the aqueous half-reaction [Ce(C2H4O2)(OH)(H2O)7]³⁺ + e⁻ ⇌ [Ce(C2H3O2)(H2O)7]²⁺ + H2O, ligand, in any protonation state: acetate
functional: ωB97M-V/SMD//B3LYP-D4 with 12 explicit outer waters
remark: the method's mean absolute error on like measurements is 0.19 V
standard reduction potential E° versus the standard hydrogen electrode: 1.96 V

gaseous NtBu, name: tert-butylnitrene
functional: ωB97X-D3(BJ)
Hirshfeld charge per CH₃ group: 0.04 e
Hirshfeld charge q of the C atom without C–H bonds: 0.01 e
Hirshfeld charge q(N): -0.11 e
Hirshfeld spin density on each CH₃ group: 0.07
Hirshfeld spin on the C not bound to H: 0.10
Hirshfeld spin population ρ_spin(N): 1.69

Os (space group P63/mmc), free-standing 1.73 nm thick (0001) film, 8 atomic layers
functional: RPBE on rescaled r2SCAN geometries
remark: not checked against measurements
energy per atom relative to the bulk crystal at 0 K: 0.287 eV per atom
(E − E_bulk)/A at 0 K (A the nominal surface area): 2.78 J m⁻²

AlN(10-10), with one NH2 on each top Al and one H on each top N, band of the rock of CH3 bonded to N (mixed with the rock of CH3 bonded to C; the highest in wavenumber of 3 such; 3 modes per cell) at the reacting site after the step N-H* + Hf(NEtMe)4 → N-Hf(NEtMe)3* + HNEtMe, 0.9 nm² cell
functional: r2SCAN+rVV10
remark: noisy force constants; the product may have lower forms
ν̃_harm of the band's lowest-wavenumber component: 1215 cm^-1
position of the band's highest-lying mode in the harmonic approximation: 1240 cm^-1

orthorhombic Ni₂Si (space group Pnma, no. 62), Si vacancy
functional: RPBE + transition-state theory with r2SCAN vibrations
remark: the same calculation in r2SCAN missed its lab check on diffusion in compounds
base-10 logarithm of the b-axis defect diffusivity in cm²/s at 300 °C: -17.6

β-phase Si₃N₄ (0001) surface functionalized with NH₂ at 6.0 groups/nm² and NH at 6.0 groups/nm², etch step (*N)2ZrF2 + H2O(g) → (*N)ZrF2(OH) + *NH (H2O breaking the Zr-N back bond; once the site has reacted with 1 HF; Zr in place of the reacting Si atom; the site also has a dative bond to *NH; the site also has a dative bond to *NH2), in-plane cell area of 1.50 nm²
functional: r2SCAN+rVV10
pre-reaction highest occupied energy level of the slab with respect to vacuum: -4.74 eV
slab LUMO energy vs. vacuum before the reaction step: -0.93 eV
outward supercell dipole with surface-bound products minus that of the starting surface: -0.21 e Å

distorted cubic TaN(100) without adsorbates, C atom (in C2H3O; bonded to O and C, and to Ta of the surface) of reacted acetic acid (split into C2H3O (on Ta) and OH (on Ta)), θ = 0.65 nm⁻²
functional: r2SCAN on r2SCAN+rVV10 geometries
remark: the thin slab distorts; the surface is metastable, as it has a lower form; other products may be lower
Bader charge on C in the ground state: 0.44 e
C Bader charge (core-hole state, incl. hole charge): -0.43 e
increase in the adsorbate's Bader electron population with the core hole (an overestimate of the charge transfer): 1.12

a-InGaZnO (In:Ga:Zn = 2:1:3), O atom (neighbours Zn at 1.98 Å (which has 3 O), In at 2.09 Å (5 O), In at 2.16 Å (6 O), In at 2.23 Å (4 O); 2.53 Å from the defect) at an O vacancy holding one H (charge 0; as H on metal; the missing O was bonded to 2 In and 2 Zn; nearest metals Zn at 1.9 Å, In at 2.0 Å, Zn at 2.0 Å, In at 2.5 Å and In at 3.5 Å)
functional: r2SCAN meta-GGA
remark: not checked against measurements; a learned potential made the glass; it may ionize in a larger cell; this form is never the stable one in HSE06
¹⁷O isotropic hfcc: -44.0 MHz
principal ¹⁷O hyperfine coupling constant of smallest magnitude: -35.7 MHz
principal ¹⁷O hyperfine coupling constant of intermediate magnitude: -35.9 MHz
¹⁷O hyperfine coupling Azz (largest-magnitude principal value): -60.5 MHz

GaN with 50% cation-site In doping in the layered-hexagonal (h-BN-type) phase, layers held planar, relaxed lattice parameters and positions (zero stress), one Ga₂₄In₂₄N₄₈ SQS, no configurational averaging
functional: r2SCAN+rVV10
remark: not checked against measurements
unit-cell parameter a: 3.514 Å
lattice constant c: 4.831 Å

CH₂C(CH₂)O* dissociation to CH₂C(CH)O* + H* at the (111) surface of copper
functional: rev-vdW-DF2
remark: this method missed its lab check
barrier height from the adsorbed reactant to the transition state: 1.65 eV

a-InGaZnO₄ (cooling rate 3 K/ps), O atom (bonded to 2 In and 1 Ga; 3.94 Å from the defect) at interstitial H (charge -1; as H on metal; nearest metals Zn at 1.8 Å, Zn at 2.0 Å, Ga at 2.0 Å, Ga at 2.8 Å and Zn at 3.1 Å)
functional: r2SCAN meta-GGA
remark: not checked against measurements; a learned potential made the glass; usually not the lowest form at this charge; without the cell's charged background, about 0.2 eV higher per unit of positive charge; with the core hole its sign may differ
O 1s BE shift (initial state only) vs. mean O BE of the defect-free film: -0.15 eV
O 1s binding energy shift without final-state effects, relative to the same atom in the absence of the defect: -0.01 eV

the reaction Mo(cyclo[CCHCHCHCHCH])(CO)3* → Mo(CO)3* + cyclo[CCHCHCHCHCH]* on Mo(110)
functional: rev-vdW-DF2
remark: this method missed its lab check
barrier height from the adsorbed reactant to the transition state: 0.45 eV

free pair of neutral lithium and ruthenium atoms, b = 0 trajectory on the lowest electronic state found, as a function of relative translational energy
functional: scalar-relativistic ωB97M-V
remark: not checked against measurements
distance of closest approach r0 at E = 1 eV: 1.595 Å
distance of closest approach r0 at E = 3 eV: 1.407 Å
distance of closest approach r0 at E = 10 eV: 1.157 Å
distance of closest approach r0 at E = 30 eV: 0.942 Å
distance of closest approach r0 at E = 100 eV: 0.700 Å
distance of closest approach r0 at E = 300 eV: 0.4982 Å

gaseous Ru(CO)3(OH2)⁺, cation of: aquatricarbonylruthenium
functional: ωB97M-V//ωB97X-D3(BJ)
ground-state spin multiplicity (2S + 1): 2

In₂O₃ with an amorphous structure, O atom (bonded to 3 In; to 4 In without the defect; 3.72 Å from the defect) at an O vacancy (charge +2; the missing O was bonded to 4 In; nearest metals In at 2.5 Å, In at 2.6 Å, In at 2.6 Å, In at 2.8 Å and In at 3.3 Å)
functional: r2SCAN meta-GGA
remark: such values missed their lab check; a learned potential made the glass
¹⁷O quadrupolar coupling constant C_Q: 5.16 MHz
asymmetry parameter η of the electric field gradient tensor: 0.54

hydroxylated monoclinic ZrO2(-111), with 4.5 bridging OH per nm², reaction O-H* + Hf(MeCp)2Me2 → O-Hf(MeCp)2Me* + CH4 (Hf(MeCp)2Me2 = dimethylbis(methylcyclopentadienyl)hafnium), 1.33 nm² cell, gas at 10 Pa
functional: transition-state theory on optB88-vdW//r2SCAN+rVV10
remark: r2SCAN+rVV10 missed its lab check on sticking probabilities; a lower path may exist
Arrhenius Ea of the reaction from the adsorbed state at 250 °C: 0.43 eV
log k (base 10, k in s⁻¹) for the surface reaction from the adsorbed state at 250 °C: 7.5
log10 of the backward rate constant (s⁻¹) at 250 °C: -9.6
log10 of the reactive sticking coefficient at 250 °C: -0.2